DFT results

r²SCAN predicts that the (321) surface of Hf3TiPt4 (Im-3m) (remark: perhaps lowered by a distortion) has a specific surface energy of 1.5 J/m2.